First-principles data

* calcium cobalt carbide CaCoC2 [Amm2, no. 38]: DFT (r2SCAN) ρ 4.06 g/cm^3
* Sc-Co-Al compound ScCoAl4 [Pmma, no. 51]: DFT (r2SCAN) ΔEf -0.46 eV per atom
* K2U3O8(SeO3)2 [P-1, no. 2]: DFT (r2SCAN) number of 4p electrons per selenium atom in filled states 2.1, mean energy of the filled selenium 4p states measured from the valence band edge -4.95 eV, number of 2p electrons per oxygen atom in filled states 4.6, mean energy of the filled oxygen 2p states measured from the valence band edge -2.48 eV
* LiVFeSi [F-43m]: DFT (r2SCAN) Li–Si nearest-neighbor distance 2.42 angstrom, Li–V nearest-neighbor distance 2.42 angstrom, V–Fe nearest-neighbor distance 2.42 angstrom
* Ti-Mo-Mn compound Ti2MoMn3 [P4/mmm, no. 123]: DFT (r2SCAN) d ln M/d ln V 6.73, bulk modulus (K) 192 GPa
* Rb3WCl2F6 [P-3m1, no. 164]: r²SCAN+U number of 4p electrons per rubidium atom in filled states 6.0, mean energy of the filled rubidium 4p states measured from the valence band edge -9.50 eV, number of 5d electrons per tungsten atom in filled states 2.9, mean energy of the filled tungsten 5d states measured from the valence band edge -5.78 eV, number of 3p electrons per chlorine atom in filled states 5.8, mean energy of the filled chlorine 3p states measured from the valence band edge -1.28 eV
* RbAgAu2S2 [C2/m]: r²SCAN+rVV10 hole effective mass at 11 degrees from the direction perpendicular to the bc plane 0.37 m_0, hole effective mass along the b axis 0.43 m_0, effective mass of holes at 11° to the c-axis 0.89 m_0
* Y-Mg-Ru-Zn compound Y4MgRu2Zn [R-3m, no. 166]: DFT (r2SCAN) number of 4d electrons per yttrium atom in filled states 2.3, occupied Y 4d band centre relative to EF -1.76 eV, number of 4d electrons per ruthenium atom in filled states 7.6, occupied Ru 4d band centre relative to EF -1.67 eV, number of 3d electrons per zinc atom in filled states 9.9, occupied Zn 3d band centre relative to EF -7.41 eV
* potassium silver tin fluoride K2AgSnF8 [P-1, no. 2]: DFT (r2SCAN) Sn–F nearest-neighbor distance 1.95 angstrom, Ag–F nearest-neighbor distance 2.00 angstrom, K–F nearest-neighbor distance 2.56 angstrom
* V-Rh-Pd-Zn compound VRhPdZn [P4mm, no. 99]: DFT (r2SCAN) DOS at the Fermi level 0.44 per eV per atom
* barium gallium nitride Ba3Ga2N4 [C2/c, no. 15]: DFT (r2SCAN) average electron effective mass 1.00 m_0
* Ca-Mg-Au-Ga compound CaMgAuGa [Cmc21, no. 36]: DFT (r2SCAN) main component Vzz of the EFG tensor at Ca 2.61 ×10²¹ V/m², asymmetry parameter η of the Ca EFG tensor 0.60, magnitude of CQ(Ca) 2.58 MHz, highest Ca NQR frequency 0.532 MHz, main component Vzz of the EFG tensor at Mg 0.99 ×10²¹ V/m², asymmetry parameter η of the Mg EFG tensor 0.43